GGA-PBEsol run on LaZrTaO6 (lanthanum zirconium tantalum oxide) (P-31c, no. 163) (remark: without LO-TO splitting) finished: highest optical phonon frequency at Γ = 727 cm⁻¹
r2SCAN meta-GGA run on Zr4Si2CN (P-3m1, no. 164) finished: lowest zone-centre optic mode frequency (negative when imaginary) = 85.88 cm⁻¹
r2SCAN meta-GGA run on GaAl3BP5 (R3m) finished: volumetric mass density = 2.799 g/cm^3, average nearest-neighbour interatomic distance = 2.245 Å, a = 3.750 Å, unit-cell parameter c = 46.23 Å, mean first-shell distance at the P site = 2.300 Å
DFT-LDA run on MoRhCu (Imm2) finished: DOS within ~0.2 eV of EF = 0.647 states/eV per atom, mean Fermi speed = 4.473 10⁵ m/s, directionally averaged bare plasma frequency = 5.490 eV, (ρλ)_avg over directions = 8.611 10⁻¹⁶ Ω m²
GGA-PBEsol run on LuGaCO (R-3m) finished: enthalpy of formation = -1.4 eV atom⁻¹
PET-OMat-S+D3(BJ) (machine-learned potential) run on GaAl5N6 (gallium aluminum nitride) (P3m1, no. 156) finished: mean κ_lat (T = 300 K) = 133.3 W/(m·K), 300 K lattice thermal conductivity (LTC) transverse to the c axis = 164.3 W/(m·K), κL,c(300 K) = 71.38 W/(m·K), direction-averaged lattice contribution to the thermal conductivity at 300 K with every element isotopically pure = 137.8 W/(m·K)
WC run on Ta2TiB6 (P6/mmm) finished: DOS within ~0.2 eV of EF = 0.249 states/eV per atom
r2SCAN meta-GGA run on Ir3Si (iridium silicide) (I4/mcm, no. 140) (remark: without LO-TO splitting) finished: highest optical phonon frequency at Γ = 436 cm⁻¹